Cr2O3 [R-3c] was studied in B3LYP (remark: the highest of several in any direction), where its wavenumber of the LO mode at the zone centre equals 729 cm-1.
Within rVV10, rock-salt YbS [Fm-3m] (remark: the same as its TO mode, since it is a metal in this method) is found to have a wavenumber of the LO mode at the zone centre of 217 cm-1. As measured, YbS (Fm-3m) has a zone-centre LO phonon of 272 cm⁻¹ (IR).
Cs2HfF6 [P-3m1] was studied in revPBE (remark: the highest of several in any direction), where its wavenumber of the LO mode at the zone centre equals 489 cm-1.
Bi2Mo2O9 [P2_1/c] was studied in PBE (remark: the highest of several in any direction), where its wavenumber of the LO mode at the zone centre equals 901 cm-1.
SrBi2Nb2O9 [Cmc21] was studied in RPBE (remark: the highest of several in any direction), where its wavenumber of the LO mode at the zone centre equals 827 cm-1.
fluorite EuF2 was studied in optB86b-vdW (remark: the same as its TO mode, since it is a metal in this method), where its wavenumber of the LO mode at the zone centre equals 175 cm-1. Experiment gives EuF2 (Fm-3m) a zone-centre LO phonon of 347 cm⁻¹ (fluorite, 298 K).
tetragonal YPO4 was studied in PBE+D3 (remark: the highest of several in any direction), where its wavenumber of the LO mode at the zone centre equals 1150 cm-1.
Within BLYP, HoPO4 [I4_1/amd] (remark: the highest of several in any direction) is found to have a wavenumber of the LO mode at the zone centre of 1117 cm-1.
orthorhombic YFeO3 [Pnma] was studied in PBE+D3 (remark: the highest of several in any direction), where its wavenumber of the LO mode at the zone centre equals 554 cm-1.
spinel ZnGa2O4 [Fd-3m] was studied in PBE0 (remark: the highest of several), where its wavenumber of the LO mode at the zone centre equals 680 cm-1.
Cs2SO4 [Pnma] was studied in HSE06 (remark: the highest of several in any direction), where its wavenumber of the LO mode at the zone centre equals 1180 cm-1.
wittichenite (BiCu3S3) was studied in PBE (remark: the highest of several in any direction), where its wavenumber of the LO mode at the zone centre equals 328 cm-1.